DFT results

At the DFT (PBEsol) level, migration of the Sc_Ga–V_Ga pair in beta-Ga2O3 (C2/m, #12) (path: the lowest for long-range travel along one line, charge -3) (remark: depends on the cell's size; a rival form or path lies close; not checked against measurements) shows a lowest principal value of the elastic dipole difference, saddle point minus orientation-averaged ground state (positive = expansive) of -3.5 eV, an intermediate principal value of the saddle-point elastic dipole tensor relative to the orientation-averaged ground state (positive = expansive) of 3.2 eV and a max. principal value of the migration dipole tensor, transition state minus orientational average of the ground state (> 0 for expansion) of 16.6 eV. According to PBEsol with spin–orbit coupling + Landauer transport, C at the Σ9 symmetric tilt GB in fcc Ir with boundary plane (221) and tilt axis [1-10] (interstitial solute, 1.13×10¹⁴ atoms/cm²) (remark: the same calculation in r2SCAN missed its lab check on pure metals' clean boundaries; may not be converged) has an additional specific resistance due to the solute of 0.031 fΩ m², a resistance-area product of 0.703 fΩ m², a ⟨R⟩, average electron reflection probability of 56.8 % and an areal Landauer conductance of 0.8087 ×10¹⁵ S/m². According to harmonic transition-state theory on r2SCAN+rVV10//rev-vdW-DF2, the reaction CH3CH* → CH3C* + H* on Si-terminated ZrSi2(021) (axes c < a < b) (remark: the same calculation in rev-vdW-DF2 missed its lab check on barriers) has a log10(kf/s⁻¹) at 200 °C of 5.2, a log10(kf/s⁻¹) at 300 °C of 6.6, a log10(kf/s⁻¹) at 400 °C of 7.5 and a log10 of the reverse rate constant in s⁻¹ at 300 °C, per site at unit coverages of 2.4. At the r2SCAN+rVV10 level, one Ar atom in methylated silica glass (SiCOH) with three Si atoms for every two methyl groups (simulation cell Si27C18O45H54) (at the bottleneck in one periodic cell, closest contact 2.74 Å between Ar of the gas and H of the glass, opening centred 1.8 Å from the nearest atom of the undisturbed structure) (remark: the glass is a bond-switching model) shows a length of the diffusive jump over the energy barrier of 4.0 Å, a largest net host-atom displacement for the hop across the barrier of 1.2 Å, a migration energy Em for that individual jump from its shallower side, computed with coarser settings of 0.13 eV and a single-jump Ea from the more stable side (coarser settings) of 0.26 eV. At the r2SCAN + harmonic transition-state theory level, a regular O atom near the interface of amorphous HfO2 on amorphous InGa3Zn2O8 (4.0 Å into the amorphous InGa3Zn2O8 from interface 2, total charge +1, reaction: O-H → H on another O, sought towards the channel's middle) (remark: one path at one site in one model; may include a change elsewhere in the stack; the products have a lower arrangement; only H's modes are counted, with one too many at the saddle; no tunnelling; not checked against measurements) shows a kr,H/kr,D at 125 °C of 1.4 and a kr,H/kr,D at 400 °C of 1.2. According to rev-vdW-DF2 on r2SCAN+rVV10 geometries, one In atom on suspended single-layer 1H-MoSe2 containing one Mo vacancy (remark: the same calculation in r2SCAN+rVV10 missed its lab check) has an adsorption energy at the most stable site, relative to the isolated atom (positive = bound) of 3.89 eV and an energy relative to an adatom on the pristine sheet at its deepest site of -2.83 eV. At the r2SCAN+rVV10 level, the etch step HBr(g) → Br (on 1 Al) + H (on 1 O) (HBr splitting its H-Br bond, starting over Al and O) on a-Al2O3 with a surface fluorine concentration of 7.2 at./nm² (A_cell = 1.11 nm²) (remark: one patch of a glass that a learned potential made; the surface is metastable, as it has a lower form; charges from the smooth valence density) shows a net Bader charge on the O atom involved in the reaction at the transition state of -1.57 e, a net Bader charge on the Al atom involved in the reaction at the transition state of 2.51 e, a net Bader charge on the Br atom involved in the reaction at the transition state of -0.43 e and a net Bader charge on the H atom involved in the reaction at the transition state of 0.37 e. According to RPBE//rev-vdW-DF2, the decomposition of CH3CH2OH* to CH3CH2O* + H* over Ru(0001) in the presence of coadsorbed cyclopentadienyl (Cp) at 1.9 nm⁻² (slab cell with a surface area of 1.59 nm²) (remark: any barrier to entering the layer is left out) has a transition-state energy referenced to the vapour-phase reactant of 0.89 eV. At the TASK level, a V_Ga–H complex near the a-Al2O3/a-InGaZnO4 interface (distance from interface 1 into the amorphous InGaZnO4: 2.2 Å) (remark: one site in one model; the glass itself may hold the carrier; the passivant doesn't stay bonded at the defect; includes a wider rearrangement of the stack; its depth differs with its charge; the same calculation in HSE06 missed its lab check) shows a thermodynamic charge-state transition energy (+2/0) measured from the valence band top of amorphous InGaZnO4 of 0.57 eV. According to LAK on r2SCAN geometries, an O atom (bonded to 1 In, 2 Ga and 1 Zn at 1.88 to 2.19 Å) in amorphous oxide with a metal composition of In:Ga:Zn = 1:3:2 (defect-free, melt-quenched sample 3) (remark: such values missed their lab check; a learned potential made the glass) has a ¹⁷O quadrupolar coupling constant C_Q of -2.27 MHz. According to r2SCAN+rVV10, the added Zn atom (originally bonded to 5 F) carrying 2 CH3 (the surface has 2 F fewer) on (110) surface of ZnF2 with one extra ZnF2 unit (1.65 nm² slab cell) (remark: a state may be metastable) has a Bader net atomic charge (NAC) of Zn of 0.91 e, a total Bader charge on the ligands of -0.69 e, a Zn atom outward displacement of 0.37 Å and a number of surface atoms still bonded to the Zn atom of 0.0. According to rev-vdW-DF2//r2SCAN+rVV10, the etch step (*N)2(*NH)Si(SH) + HF(g) → (*N)2(*NH)SiF + H2S(g) (HF replacing SH) on NH2/NH-terminated β-Si3N4(0001) (6.0 NH2/nm², 6.0 NH/nm²) (A_cell = 1.50 nm²) (remark: r2SCAN+rVV10 missed its lab check on barriers) has an E_act (adsorbed reactants → TS) of 1.70 eV, a transition-state energy relative to the separated reactants of 1.24 eV and an activation energy of the reverse reaction starting from the adsorbed products of 2.34 eV. At the r2SCAN meta-GGA level, the polar Pca2₁ phase of Hf0.5Zr0.5O2 with 6.25 cat.% La and compensating vacancies on 1.56% of O sites (film orientation (001), biaxial strain -3%, alloy model: one Hf15Zr15La2O63 SQS, domain state: single, tensor axes: 1 = long axis, 3 = P direction from the fluorite reference) (remark: not checked against measurements; functionals disagree widely) shows an effective piezoelectric coefficient d33,f of a clamped film along the film normal of -0.59 pm/V. According to r2SCAN meta-GGA, wurtzite ZnO with 33.3% Mg on the cation sublattice (Zn32Mg16O48 SQS (one configuration), (0001) film strained biaxially by 0%, homogeneous +P to -P or reverse switching through the layered hexagonal structure) (remark: the same calculation in r2SCAN+rVV10 missed its lab check; real films switch at far lower fields) has an Ec (intrinsic, max. path slope, forward) of 23.8 MV/cm and an intrinsic switching field from the maximum slope of the energy path, backward of 23.9 MV/cm. At the r2SCAN meta-GGA level, a nearest-neighbor B_Si–V_O pair in hafnon (HfSiO4) (lowest-energy configuration for each charge state) (remark: not checked against measurements) shows a relaxation volume ΔV_rel of the 0 charge state of -5.1 Å^3. According to r2SCAN molecular dynamics, one impact of a neutral 14 eV Ar atom on graphite(0001) (incident at 60° from the normal, on a line that passes 1.62 Å from C at the top and 0.99 Å from C at the top, slab at 0 K, depths below the host's highest atom, negative above it) (remark: one trajectory, not a mean) has a potential energy gain after 51.2 fs of 2.78 eV, a potential energy gain after 70.5 fs of 2.72 eV, a potential energy gain after 89.8 fs of 2.48 eV, a potential energy gain after 109 fs of 2.39 eV, a potential energy gain after 128.2 fs of 2.61 eV and a potential energy gain after 170.3 fs of 1.66 eV. At the RPBE on rescaled PBEsol geometries level, adsorbed atomic O on the (111) surface of Cu (Fm-3m) (unreconstructed, with the A step (close-packed, with a square microfacet), on the vicinal (557) surface with terraces 12.4 Å wide, one O per 7.6 Å of step, with O at the step, bonded to 2 Cu of the step's edge and 2 Cu of the step's foot) (remark: not checked against measurements) shows an energy relative to the most stable terrace site of -0.07 eV. At the harmonic transition-state theory on optB88-vdW//rev-vdW-DF2 level, SiBrCl2* → SiBrCl* + Cl* on the Si-terminated NbSi2(10-12) surface (remark: the same calculation in rev-vdW-DF2 missed its lab check on barriers) shows a log10(kf/s⁻¹) at 200 °C of 9.9, a log10(kf/s⁻¹) at 300 °C of 10.3, a log10(kf/s⁻¹) at 400 °C of 10.6 and a log10 of the reverse rate constant in s⁻¹ at 300 °C, per site at unit coverages of 8.2. According to optB88-vdW//r2SCAN+rVV10, the reaction Hf(NMe2)4 → HfC8H24N4(H)* (in which the surface's O-H bond parts, with what it took from the surface in brackets; Hf(NMe2)4 = tetrakis(dimethylamido)hafnium) at a full inhibitor layer of trichloro(propyl)silane (bound by Si(nPr)Cl3 + H* → SiC3H7Cl2* + HCl; 2.5 per nm²), less one molecule per cell, on amorphous HfO2 with 6.7 OH per nm² (1.19 nm² cell) (remark: not checked against measurements; one patch of a glass that a learned potential made) has a transition-state energy relative to the separated reactants of -1.12 eV, a surface reaction barrier starting from the adsorbed state of 0.16 eV and an inhibitor-induced shift in transition-state energy (inhibited minus uninhibited surface, each at its best site) of 1.16 eV. At the LAK on r2SCAN geometries level, an In atom (bonded to 5 O; 2.90 Å from the defect) at an O vacancy holding two H (charge +2; as one H on metal and a hydroxyl; the missing O was bonded to 4 In; nearest metals In at 2.1 Å, In at 2.2 Å, In at 2.3 Å, In at 2.7 Å and In at 3.6 Å) in amorphous oxide with a metal composition of In:Ga:Zn = 4:1:1 (remark: such values missed their lab check, which had only other elements; a learned potential made the glass; includes a lasting rearrangement of the glass; the sign means little, as η is near 1) shows a C_Q (e²qQ/h) of ¹¹⁵In of 284 MHz. At the optB88-vdW//rev-vdW-DF2 level, the HCO adsorbate on Pt(111) (remark: the same calculation in rev-vdW-DF2 missed its lab check) shows an E_form (ref. CH4(g), H2O(g), H2(g)) of 1.30 eV. At the LAK on r2SCAN geometries level, a Ga atom (bonded to 4 O; 3.98 Å from the defect) at an O vacancy (charge 0; the missing O was bonded to 3 In and 1 Ga; nearest metals Ga at 1.8 Å, In at 2.0 Å, In at 2.3 Å, In at 2.6 Å and Ga at 3.6 Å) in amorphous InGaZnO4 (remark: such values missed their lab check; a learned potential made the glass; it may ionize in a larger cell) shows a ⁷¹Ga quadrupolar coupling constant C_Q of 15.0 MHz. At the HSE06-D3(BJ)//r2SCAN+rVV10 level, the reaction SiH4(g) + H* → SiH3* + H2(g) (exchange with a surface group; the molecule's Si atom gives one of its own H atoms to the leaving group, and takes the surface's) at a surface Si atom on H-covered Si(110) (1.25 nm² cell) (remark: not checked against measurements) shows a barrier height referenced to the adsorbed state of 2.38 eV, a transition-state energy relative to the separated reactants of 2.18 eV, a reverse reaction barrier relative to the adsorbed product state of 2.40 eV and an energetic span δE, max(Ej − Ei) with state j after state i, desorption included of 2.38 eV. According to r2SCAN+rVV10//rev-vdW-DF2, Si2 on the Si-terminated (110) surface of Mo3Si (remark: the same calculation in rev-vdW-DF2 missed its lab check) has a formation energy referenced to gas-phase SiH4 and H2 of -1.09 eV.